Computed values

SiGe3S8 in I-42m
functional: HSE06+D3(BJ)
remark: doubtful: it includes the strain energy of another functional's geometry
energy of mixing ΔE_mix (reference states: GeS2 and SiS2, both in space group P42/nmc): -0.359 meV atom⁻¹

SiGeS4 in I4_1/a
functional: DFT (LDA)
remark: doubtful: it includes the strain energy of another functional's geometry
energy of mixing ΔE_mix (reference states: GeS2 and SiS2, both in space group P42/nmc): -3.890 meV atom⁻¹